Simulation summary

crystal, system, functional, remark, result
low-density amorphous InGaZnO4 (5.53 g/cm³), "O atom (bonded to 2 In and 1 Ga; 3.04 Å from the defect) at interstitial H (charge -1; as H on metal; nearest metals Zn at 1.6 Å, Zn at 1.7 Å, In at 3.2 Å, In at 3.4 Å and Zn at 3.4 Å)", LAK on r2SCAN geometries, such values missed their lab check; a learned potential made the glass; usually not the lowest form at this charge, ¹⁷O NMR quadrupolar coupling parameter C_Q 4.94 MHz
α-cristobalite SiO2(101) surface with 4.9 single silanol groups per nm², "C atom (in a molecule with no bond to the surface; bonded to 3 H and Si; one of 3 alike) of intact adsorbed SiMe3(OMe), coverage 0.61 per nm²", PBEsol ΔSCF on r2SCAN+rVV10 geometries, not checked against measurements, core-level C 1s binding-energy shift (relative to C bonded to 3 H and Si in gaseous SiMe3(OMe)) -0.10 eV